Calculated properties

- decomposition of adsorbed Ta((CH<sub>3</sub>)<sub>3</sub>CN)(NH<sub>3</sub>) to adsorbed Ta(NH<sub>3</sub>) and (CH<sub>3</sub>)<sub>3</sub>CN on the nitrogen-terminated (10-11) surface of ε-TaN: RPBE//rev-vdW-DF2 (remark: the saddle has no imaginary mode on a rigid slab) transition-state energy relative to the adsorbed reactant 1.11 eV
- Al–Cl scission on Al/Co-terminated CoAl(110) (*Al(N(CH<sub>3</sub>)<sub>2</sub>)Cl → *Al(N(CH<sub>3</sub>)<sub>2</sub>) + *Cl): optB88-vdW//rev-vdW-DF2 (remark: the same calculation in rev-vdW-DF2 missed its lab check) transition-state energy relative to the adsorbed reactant 0.56 eV
- surface step CH<sub>3</sub>NH(ads) → CH<sub>2</sub>NH(ads) + H(ads) on CsCl-structured RuSi(110) with mixed Ru/Si termination: RPBE//rev-vdW-DF2 transition-state energy relative to the adsorbed reactant 1.14 eV
- the reaction cyclo[CH2CH2CHCHCH]* → CpH* + H* on Al-terminated RuAl(100): rev-vdW-DF2 (remark: this method missed its lab check) transition-state energy relative to the adsorbed reactant 1.14 eV
- the reaction CCN* → C2* + N* on Ru(10-15): rev-vdW-DF2 (remark: this method missed its lab check) transition-state energy relative to the adsorbed reactant 1.45 eV
- the reaction HBr* → Br* + H* on Mo(110) precovered with 3.6 Br per nm², 1.12 nm² cell: r2SCAN+rVV10//rev-vdW-DF2 (remark: the same calculation in rev-vdW-DF2 missed its lab check on clean surfaces' barriers; the saddle is mainly another motion than the bond's breaking) transition-state energy relative to the adsorbed reactant 0.02 eV, reverse activation energy relative to the separately adsorbed products 2.56 eV
- the reaction (CH3)3CN* → CH3C(CH2)(CH3)N* + H* on Mo/Si-terminated tetragonal MoSi2(110): RPBE//rev-vdW-DF2 transition-state energy relative to the adsorbed reactant 1.27 eV
- loss of a C atom from CCO* to the Co(0001) surface, leaving CO* + C*: RPBE//rev-vdW-DF2 transition-state energy relative to the adsorbed reactant 0.88 eV
- reaction CCHCHCHC* → CHCHCHC* + C* on Ni/Si-terminated NiSi(010) (axes b < a < c): RPBE//rev-vdW-DF2 (remark: the surface itself rearranges) transition-state energy relative to the adsorbed reactant 1.52 eV
- TiSi<sub>2</sub>(111) surface reaction SiH<sub>2</sub>Cl<sub>2</sub>* → SiHCl<sub>2</sub>* + H* (C54 structure, Si-terminated slab, 8.8 at./nm² of preadsorbed Br), 1.36 nm² cell: r2SCAN+rVV10//rev-vdW-DF2 (remark: the same calculation in rev-vdW-DF2 missed its lab check on clean surfaces' barriers; the surface itself rearranges; the layer rearranges into a lower form than its reference; the layer has a lower arrangement that the search missed; counts from the reactant's rearranged layer; the top may be too high, as its layer is in a higher form than the reactant's; the search may have missed a lower arrangement of the layer; may include a further rebuilding of the surface; the layer is metastable) transition-state energy relative to the adsorbed reactant 2.09 eV
- reaction cod* → cyclo[CCH2CH2CHCHCH2CH2CH]* + H* on Si-terminated IrSi(011) (axes b < a < c), cod: 1,5-cyclooctadiene: RPBE//rev-vdW-DF2 transition-state energy relative to the adsorbed reactant 1.08 eV, apparent activation energy relative to the gas-phase reactant 1.06 eV
- elementary step CH<sub>3</sub>CH(CH<sub>3</sub>)O* + * → CH<sub>3</sub>C(CH<sub>3</sub>)O* + H* on Al<sub>3</sub>Ti(110) with Al termination: RPBE//rev-vdW-DF2 transition-state energy relative to the adsorbed reactant 1.72 eV